| compound | space group | system | method | result |
|---|---|---|---|---|
| GdOBr | P4/nmm | at 300 K | r2SCAN+rVV10 | lattice thermal conductivity 6.8 W/(m K); isotopically pure lattice thermal conductivity 6.9 W/(m K); lattice thermal conductivity in 100 nm grains 5.3 W/(m K); lattice thermal diffusivity 3.8 mm²/s; isochoric heat capacity 1.79 MJ/(m³ K); heat capacity weighted anharmonic linewidth percent of frequency 1.4 |
| double perovskite La2MgZrO6 | - | - | r2SCAN | electronic permittivity 4.39; ionic permittivity 23.3; refractive index 2.09; birefringence 0.045; reflectance below the gap 0.125; electronic polarisability 16.8 Å³ per formula unit |